DFT results

compound & symmetry & case & functional & remark & result \\
\hline
Ge3N4 & I-43d & neutral F interstitial, 28-atom cell & PBE+D3(BJ) & - & net spin magnetic moment per cell 1 μ_B; highest spin moment of any atom 0.093 μ_B \\
D019 GaTi$_{3}$ & No. 194 & In$_\text{Ga}$, substitution level 1/6 & PET-MAD-S 1.6 (machine-learned potential) & - & substitution energy 0.84 eV \\
GaIn$_{5}$SbPAs$_{4}$ & No. 6 & - & MACE-MPA-0 (machine-learned potential) & - & V/N 29.2 Å^3/atom \\
RuAlSc$_{2}$ & No. 123 & - & DFT-PBEsol & doubtful: the cell and its end members may not have kept one structure & enthalpy of mixing ΔH$_{mix}$ from the Pm$\bar{3}$m end members ScRu and ScAl -31.97 meV per atom \\
Al$_{3}$Co$_{3}$Ti$_{2}$ & No. 115 & V$_\text{Ti}^{×}$ (next to 8 Al and 4 Co), 32-atom host supercell & DFT (LDA) & - & electronic DOS in a window of about ±0.4 eV centered on the Fermi energy 0.930 states/eV per atom \\
RuMnO4 & Cmmm & Cl substituting for O (next to 1 Mn and 2 Ru), 12.5% Cl & DFT-PBEsol & doubtful & electronic DOS in a window of about ±0.4 eV centered on the Fermi energy 0.587 states/eV per atom; spin polarisation in the vicinity of the Fermi level 7.14 %; net spin magnetic moment per cell 3.34 μ_B; highest spin moment of any atom 2.461 μ_B \\
1T-titanium diselenide & - & - & DFT (LDA) & doubtful: it includes the strain energy of another functional's geometry & heat of formation -1.18 eV per atom \\
ZnMgO$_{2}$ & No. 123 & In$_\text{Mg}$, substitution level 1/8 & PET-OMat-S (machine-learned potential) & - & substitution energy 4.35 eV \\